Computed values

Al (Fm-3m), Si migration by the vacancy mechanism, on Al's site, paired with a vacancy of Al; r2SCAN meta-GGA; magnetic moment of Si (at the transition state): 0 μB; relaxation volume (at the transition state): -3.0 Å³; shortest Si-Al distance (at the transition state): 2.52 Å